Computed values

| Crystal | Space group | System | Method | Remark | Result | lab value |
|---|---|---|---|---|---|---|
| LaRhWO6 | #12 | - | r²SCAN+U with the gap of HSE06, with independent particles | - | k_film(365 nm) 0.16; film refractive index at 365 nm 3.00 | - |
| Ga2Te | #138 | (110)-oriented surface | r2SCAN meta-GGA | - | surface energy 0.62 J/m^2 | - |
| InGe2As | Pmm2 | - | r²SCAN+rVV10 | - | modulus of elasticity in shear 38 GPa; E-modulus 95 GPa | - |
| Tl2Mo4O13 | #146 | temperature: 300 | Boltzmann equation in r²SCAN+U | - | average κ_lat (r2SCAN+U, 300 K) 0.68 W/(m·K); lattice thermal conductivity along the least conductive direction at 300 K (BTE, r2SCAN+U) 0.34 W/(m·K); r2SCAN+U Boltzmann-transport phonon thermal conductivity anisotropy factor (highest/lowest direction) at T = 300 K 2.53; mean relative phonon linewidth at 300 K (BTE, r2SCAN+U) 4.40 %; relative contribution of phonon coherences to the lattice thermal conductivity at 300 K (BTE, r2SCAN+U) 50.00 % | - |
| Sr2BiO4 | #55 | - | r2SCAN meta-GGA | - | net magnetic moment μ 0.00 μ_B/atom | - |
| SrSi(BO3)2 | #148 | - | r2SCAN meta-GGA | - | formation energy from the elements -2.89 eV atom⁻¹ | - |
| Co16Pt13 | #217 | - | r2SCAN meta-GGA | - | calculated Eg 0.00 eV | - |
| HgHf2Zr3Ta2O16 | #1 | - | r2SCAN meta-GGA | - | formation energy from the elements -3.23 eV atom⁻¹ | - |
| MgB4 | #62 | temperature: 300, bands: hse06, carriers: electrons, doping: 19 | perturbation theory (r²SCAN) | - | electronic contribution to the dielectric constant as entered in AMSET 10.6 | - |
| Ba12Hf6Zr5TiO36 | #123 | - | HSE06 hybrid DFT | - | calculated Eg 4.26 eV | - |
| VS2 | #119 | - | r2SCAN meta-GGA | - | 58.4 nm reflectivity calculated with time-dependent DFT 27.6 %; 30.4 nm reflectivity calculated with time-dependent DFT 0.12 %; TD-DFT optical penetration depth δp at λ = 58.4 nm 9.2 nm; TD-DFT optical penetration depth δp at λ = 30.4 nm 92.1 nm | - |
| zinc blende GaSb | #216 | - | r²SCAN+rVV10 | - | D_calc 5.59 g/cm3; E_compound − E_competing phases -206 meV/atom; E_coh 3.12 eV atom⁻¹ | density = 5.614 g/cm³ (zincblende), cohesive energy = 580 kJ/mol, or 3.01 eV per atom (zinc blende) |
| Pt2Ag5H4 | #123 | (001)-oriented surface | r²SCAN+D4 | - | surface energy 0.22 J/m^2 | - |
| Mg2Cu2SnGe | #115 | (110)-oriented surface | r²SCAN+rVV10 | - | surface energy 1.26 J/m^2 | - |
| CdMnS2 | #156 | - | HSE06 hybrid DFT | - | calculated Eg 2.73 eV | Mn0.5Cd0.5S (alloy): optical gap = 2.24 eV (powder, direct-gap plot, (αhν)^2, diffuse reflectance Tauc plot) |
| Ca6FeN5 | R3c | - | r2SCAN meta-GGA | - | K0 60 GPa | - |
| Zr5Fe24 | #217 | - | r²SCAN, quasi-harmonic to first order | - | mean linear thermal expansion coefficient at 300 K from r2SCAN 8.9 10⁻⁶/K; average linear thermal expansion coefficient from 300 to 1000 K calculated with r2SCAN 9.2 10⁻⁶/K; thermodynamic Gruneisen parameter γth at T = 300 K from the r2SCAN meta-GGA 1.34; (∂P/∂T)_V at 300 K (r2SCAN) 3.84 MPa/K | - |
| ThBiSb | Pnma | - | r²SCAN+rVV10 | - | net magnetic moment μ 0.00 μ_B/atom | - |
| NiGeS | #31 | - | r²SCAN+rVV10 | - | formation energy from the elements -0.44 eV atom⁻¹ | - |
| RhIrSe3 | #148 | wavelength: 980, thickness: 1500, diameter: 20, bias: 2, gap: HSE06, bands: hse06 | a photodiode's simulation (drift-diffusion, with HSE06's gap and carriers and r²SCAN+rVV10's spectrum) | - | PD bandwidth 20.12 GHz; QE at 980 nm 100 %; bandwidth-efficiency product 20.09 GHz; J_sat 2694.1 A/cm² | - |
| NaLiV2Mo2O12 | P1 | - | DD-r²SCANH with spin-orbit coupling | - | calculated Eg 3.88 eV | - |
| Ge2SeS | #26 | (012)-oriented surface | r2SCAN meta-GGA | - | surface energy 0.23 J/m^2 | - |
| RhGa6 | #68 | (001)-oriented surface | r2SCAN meta-GGA | - | work function φ 4.54 eV | - |
| MgInAlSnSb4 | #82 | - | HSE06 hybrid DFT | - | calculated minimum vertical gap between the valence and conduction bands 1.07 eV | - |
| MgNi2O4 | #227 | (311)-oriented surface | r2SCAN meta-GGA | - | surface energy 1.28 J/m^2 | - |
| PbLa2Te4 | #122 | (100)-oriented surface | r²SCAN+rVV10 | - | surface energy 0.51 J/m^2 | - |
| CdFe2F6 | #136 | start: r²SCAN | DFT (r²SCAN) | - | band gap of the r2SCAN starting point for G0W0 0.63 eV | - |
| orthorhombic TlNO3 | - | (110)-oriented surface | r2SCAN meta-GGA | - | surface energy 0.15 J/m^2 | - |
| YSiF | #63 | spin-orbit: if heavy | r2SCAN meta-GGA | - | minimum over directions of the phonon-limited resistivity ρ at 300 K (r2SCAN, with SOC correction if any) 28.67 uOhm cm; resistivity along the most resistive direction divided by that along the least resistive (r²SCAN, any spin-orbit correction included) 15.30; Ziman resistivity ρe-ph at T = 77 K (r²SCAN plus SOC correction, if any) 5.06 uOhm cm; d ln ρe-ph/dT at T = 300 K (r2SCAN, SOC-corrected where applicable) 0.390 % per K; Drude scattering time τ at 300 K 16.3 fs; r2SCAN plasma frequency 2.58 eV | - |
| BaPb4O5 | P4/n | - | HSE06 hybrid DFT | without LO-TO splitting | highest-frequency Γ mode without LO–TO splitting 485 cm-1 | - |
| Li2WO4 | #12 | - | r²SCANh | - | net magnetic moment μ 0.00 μ_B/atom | - |
| VS | #194 | - | r2SCAN meta-GGA | - | TD-DFT optical penetration depth δp at λ = 30.4 nm 40.2 nm; TD-DFT optical penetration depth δp at λ = 58.4 nm 9.6 nm; 30.4 nm reflectivity calculated with time-dependent DFT 0.17 %; 58.4 nm reflectivity calculated with time-dependent DFT 25.5 % | - |